Computed values

Task: estimate the DFT (r2SCAN) result for a neutral Hf-on-Ti antisite in Hf3Ti2Sb3 in P63/mcm (32-atom cell, from the pure elements).
Answer: formation enthalpy 0.34 eV

Task: estimate the r2SCAN+D3(BJ) result for a hexagonal LaC8(10-11) slab in P6/mmm, no. 191 (9.5 Å film).
Answer: density of electronic states g(E) within roughly 0.2 eV on either side of the Fermi level 0.237 states/eV per atom

Task: estimate the MVS result for a monoclinic VLiSi2O6(110) slab in C2/c, no. 15 (12.5 Å film).
Answer: net spin moment 0.20 μB per atom

Q: What does PBEsol+SOC give for a neutral Mg-site vacancy (VMg) (6-fold site) in orthorhombic ordered Mg1.5Zn0.5SnO4 in Imm2, no. 44 (28-atom cell)?
A: The total magnetic moment per cell is 2 Bohr magnetons, the max. atomic spin moment m_s is 0.390 Bohr magnetons and the magnitude of the largest atomic orbital magnetic moment is 0.003 Bohr magnetons.

Q: What does HSE06+D3 give for an isolated sheet of trigonal SnP2O6F2 in P-3, no. 147 (1 layer)?
A: The average nearest-neighbor distance is 1.560 Å, the geometric thickness (center to center of the outermost atoms) is 6.256 Å and the cell length a is 5.047 Å.

Q: What does optPBE-vdW give for monoclinic Cu2MgSiS2TeSe in Cm, no. 8?
A: The Debye temperature from elastic wave velocities is 281.8 K.

Q: What does DFT-PBEsol give for a neutral Rh-site vacancy (VRh) (site 1 of 3) in tetragonal CuRh5Ti4 in P4/mmm, no. 123 (40-atom cell)?
A: The density of electronic states g(E) within roughly 0.4 eV on either side of the Fermi level is 0.765 states/eV per atom.

Q: What does r2SCAN+D3(BJ)-ATM give for the (100) surface of Na2ZnPH in P21/m (12.0 Å film)?
A: The ionization potential is 2.20 eV.

Task: estimate the MACE-MPA-0 (machine-learned potential) result for triclinic Ni2Fe4Pd in P-1, no. 2.
Answer: cell volume per atom 12.3 Å3/atom

Task: estimate the DFT (r2SCAN) result for the (100) surface of TiRu4Ge3 in I4/mmm (4.2 Å film).
Answer: average nearest-neighbor distance 2.501 Å, film thickness (nucleus to nucleus) 2.468 Å and min. internuclear distance 2.493 Å

Q: What does hybrid DFT (HSE06) give for Fe on the Mo site (FeMo) (next to 1 S, 2 Se and 3 Te) in monoclinic Mo3S2SeTe3 in Cm, no. 8 (1 in 15)?
A: The calculated widest gap in the density of states around E_F is 0.531 eV, the calculated occupied-unoccupied gap is 0.531 eV, the total magnetic moment per cell is 2 Bohr magnetons and the max. atomic spin moment m_s is 3.172 Bohr magnetons.

Q: What does DFT (r2SCAN) give for Cd on the Cu site (CdCu) in orthorhombic SnCuYS3 in Ama2, no. 40 (1 in 6)?
A: The calculated widest gap in the density of states around E_F is 1.593 eV and the calculated occupied-unoccupied gap is 0.000 eV.